compound  symmetry  system  method  remark  result
α-Al$_{2}$O$_{3}$(0001), hydroxylated, 15.3 bridging OH groups/nm²  -  reaction O-H* + O-TaCl4* → (O)2TaCl3* + HCl (later ligand exchange; following O-H* + TaCl5 → O-TaCl4* + HCl; the grafted Ta is bonded to one O and two OH of the surface), cell cross-section 1.37 nm² parallel to the surface  transition-state theory on ωB97M-V//r2SCAN+rVV10  r2SCAN+rVV10 missed its lab check on barriers; a higher saddle may lie on the way; the products lie above the transition state  log10 of the rate coefficient for crossing the barrier, in s⁻¹, at 100 °C 4.2; log10 of the rate coefficient for crossing the barrier, in s⁻¹, at 200 °C 6.0; log10 of the rate coefficient for crossing the barrier, in s⁻¹, at 300 °C 7.2; log10 of the rate coefficient for crossing the barrier, in s⁻¹, at 400 °C 8.1
c-elemental silicon  -  interstitial H next to Zn on a lattice site, ground-state structure at each charge state q  r²SCAN  -  lowest eigenvalue of the elastic dipole tensor in charge state -1, with the Fermi level at the VBM (positive for lattice expansion) 4.3 eV; elastic dipole tensor, middle principal component, q = -1, E$_{F}$ at VBM, positive if the defect expands the lattice 5.6 eV; largest elastic dipole eigenvalue at charge -1, Fermi energy at the valence-band maximum (positive if the lattice expands) 6.6 eV
CH$_{3}$C(CH$_{2}$)CH$_{3}$ adsorbed on the Al/Cu-terminated (101) surface of θ-CuAl$_{2}$  -  -  detailed balance with unit sticking on optB88-vdW//rev-vdW-DF2  the same calculation in rev-vdW-DF2 missed its lab check on binding energies  log10 of the rate constant for desorption in s⁻¹ at 200 °C 10.7; log10 of the rate constant for desorption in s⁻¹ at 300 °C 11.5; log10 of the rate constant for desorption in s⁻¹ at 400 °C 12.0
Ni  Fm-3m  Ga on Ni's site next to a vacancy of Ni, in the lowest form on its migration path  RPBE  this method missed its lab check  relaxation volume -1.5 Å^3
charge-compensated Ba-doped tetragonal HfO$_{2}$ (P42/nmc) with Ba on 6.25% of cation sites and vacancies on 3.12% of O sites  -  epitaxially strained to the (001) plane of the polar phase at 0% biaxial strain, in its own lowest-energy orientation, single Hf$_{30}$Ba$_{2}$O$_{62}$ SQS  PBEsol  the same calculation in r2SCAN+rVV10 missed its lab check; the tetragonal cell is distorted, and is tetragonal only on average  energy referenced to the polar Pca21 film 15.2 meV per formula unit
a-In-Zn-O (cation ratio In:Zn = 1:1)  -  O atom (bonded to 3 In and 1 Zn; 3.03 Å from the defect) at an O vacancy holding two H (charge +2; as one H on metal and a hydroxyl; the missing O was bonded to 3 In; nearest metals In at 1.9 Å, In at 2.3 Å, In at 2.7 Å, Zn at 3.3 Å and Zn at 3.4 Å)  HSE06 on r2SCAN geometries  such values missed their lab check; a learned potential made the glass; includes a lasting rearrangement of the glass  ¹⁷O C_Q 1.66 MHz
wurtzite aluminium nitride  No. 186  vacant N site next to substitutional S on the N site, charge -1, spin 1/2, about C1 symmetry, nucleus: Al with 3 N at 1.93 to 1.95 Å, 2.91 Å from the atom with the most spin  PBEsol on HSE06 geometries  the isotropic part lacks core polarization  a$_{iso}$(²⁷Al) 167 MHz; ²⁷Al dipolar hyperfine coupling b (A$_{∥}$ = a$_{iso}$ + 2b) 12.5 MHz
Al(CH$_{3}$)$_{3}$ on Mo(321) with 3.0 preadsorbed (CH$_{3}$)$_{3}$CN per nm²  -  1.67 nm² of surface per periodic cell  rev-vdW-DF2  it may split as it lands; the layer has a lower arrangement that the search missed; the search may have missed a lower arrangement of the layer  q$_{Bader}$(ads) -0.16 e; change in surface work function after adsorption 0.09 eV; maximum harmonic vibrational wavenumber of the adsorbate 3039 1/cm
amorphous Ga-Zn oxide (Ga:Zn = 2:1)  -  H atom (of a hydroxyl; nearest O at 0.969 and 2.46 Å; its O has Ga at 1.87 Å (which has 4 O), Ga at 1.96 Å (3 O)) at an O vacancy holding two H (charge +2; as one H on metal and a hydroxyl; the missing O was bonded to 2 Ga and 1 Zn; nearest metals Ga at 1.8 Å, Ga at 1.9 Å, Zn at 3.2 Å, Ga at 3.4 Å and Ga at 3.5 Å)  r²SCAN  such values missed their lab check, which had only other elements; a learned potential made the glass  nuclear quadrupole coupling constant C_Q of ²H 0.288 MHz; electric field gradient asymmetry parameter 0.07
Si-Si bond cleavage in SiH(SiH$_{3}$)$_{2}$-SiH$_{3}$ (a cluster model of silicon) by OH⁻ in aqueous solution  -  1 M etchant, no further explicit water, associative path  ωB97M-V/SMD//B3LYP-D4  this method missed its lab check; the change with temperature is unreliable; with so few waters the barrier may be far off  effective activation Gibbs energy at 80 °C (maximum rise above the lowest preceding minimum, reactants included) 35.8 kJ/mol; decadic logarithm of the Eyring–Polanyi rate per bond in s⁻¹ at 80 °C with etchant at 1 mol dm⁻³ 7.6
a single Mo adatom on Co(0001) with a quarter monolayer of I  -  -  RPBE  the adatom is metastable, as it's lower once it enters or rearranges the surface; functionals disagree on its spin; the added element's arrangement is assumed  shortest adatom–Co bond length at the global-minimum site 2.22 Å; Δz from the clean surface's topmost atom, at the most stable binding site -0.52 Å; Bader charge at the lowest-energy site 0.69 e; abs(μ$_{spin}$) on the adatom (Hirshfeld, lowest site) 0.75 μB
Ga_Si in CoSi$_{2}$(110) (Co/Si-terminated, site depth 1.9 Å)  -  -  rev-vdW-DF2  this method missed its lab check on pure metals  substitution energy of Ga for Si (Ga referenced to gas-phase GaH$_{3}$ minus 3/2 H$_{2}$, Si to solid Si) -0.84 eV; energy of segregation from the corresponding site 3.8 Å deep to this site (negative if favorable) 0.05 eV
Mn-substituted 4H-SiC (P63mc, 6.25% of C atoms replaced, dopant density 3.0×10²¹ cm⁻³)  -  neutral dopants in a periodic cell, on a hexagonal site adjacent to 4 Si, pure-host r2SCAN lattice, site symmetry m, spin-orbit coupling excluded  TASK on r2SCAN geometries  not checked against measurements; another form is close in energy, and other methods may prefer it  calculated mean energy of the minority-spin Mn d level in the gap (above the valence band edge) 1.26 eV; calculated bottom of the minority-spin Mn d level in the gap (above the valence band edge) -0.16 eV; calculated top of the minority-spin Mn d level in the gap (above the valence band edge) 2.25 eV; filling of the minority-spin Mn d level in the gap 100 %; share on Mn of the minority-spin Mn d level in the gap 63 %
interstitial oxygen near the interface between amorphous SiO$_{2}$ and amorphous InGaZnO$_{4}$ in model 2  -  within amorphous InGaZnO$_{4}$, 5.2 Å off interface 2, attached to 1 O in charge state q = +2, to 1 Si and 2 Zn in charge state q = -2, electron chemical potential at the VBM of a-InGaZnO$_{4}$, O$_{2}$ molecules as reference  HISS  one site in one model; the defect moves or rebonds away from this site; not checked against measurements  ΔE$_{f}$, charge state 0 1.22 eV
bixbyite diindium trioxide  -  substitutional Zr on the In site next to substitutional Zn on the In site, charge +1, spin 1/2, on the In site with 6 O at a mean 2.19 Å and the In site with 6 O at a mean 2.19 Å, about C1 symmetry, nucleus: In with 6 O at 2.15 to 2.19 Å, 2.17 Å from the atom with the most spin  PBEsol on HSE06 geometries  -  ¹¹⁵In nuclear quadrupole coupling constant -96.5 MHz; Voronoi spin population of the atom -0.007 electrons
gas-phase abstraction Rh(acac)(cod) + CH3 → Rh(CH3C(O)CHC(CH2)O)(cod) + CH4  -  acac: acetylacetonate, cod: 1,5-cyclooctadiene  ωB97X-D3(BJ)  -  Hirshfeld charge of Rh in the first product 0.34 e; C-H distance (new bond, second product) 1.10 Å; Mayer bond index for the C-H bond formed in the second product 1.00; partial atomic charge of carbon in the second product (Hirshfeld method) -0.17 e